First-principles data

Crystal	Symmetry	Case	Theory	Remark	p-orbital spin population in the atom's PAW sphere [electrons]
monoclinic HfO<sub>2</sub>	P2<sub>1</sub>/c	Ru atom occupying a Hf lattice site, charge 0, spin 1, about C1 symmetry, nucleus: O with 1 Ru at 2.11 Å and 3 Hf at 2.15 to 2.27 Å, 2.11 Å from the atom with the most spin	HSE	-	0.030
alpha-quartz SiO<sub>2</sub>	-	Al–H defect pair (Al<sub>Si</sub>–H<sub>i</sub>), charge -1, spin 1/2, about C1 symmetry, nucleus: O with 2 Si at 1.60 to 1.63 Å, 2.41 Å from the atom with the most spin	HSE	this charge is never the stable one	0.016
β-Si<sub>3</sub>N<sub>4</sub>	-	Ge atom occupying a N lattice site, charge +2, spin 1/2, on the N site with 3 Si at a mean 1.73 Å, about C1 symmetry, nucleus: N with 3 Si at 1.68 to 1.75 Å, 3.02 Å from the atom with the most spin	HSE	this charge is never the stable one	0.067
α-Al2O3	R-3c	interstitial N, charge +2, spin 1/2, about C1 symmetry, nucleus: O with 1 N at 1.37 Å and 3 Al at 1.97 to 2.15 Å, 1.37 Å from the atom with the most spin	HSE	a lower, rearranged state exists	0.050
wurtzite ZnO	P6<sub>3</sub>mc	Cu–N defect pair (Cu<sub>Zn</sub>–N<sub>O</sub>), charge 0, spin 1, about C1 symmetry, nucleus: O with 3 Zn at 1.96 to 1.97 Å and 1 Cu at 2.02 Å, 2.02 Å from the atom with the most spin, mean of 2 alike	HSE	-	0.045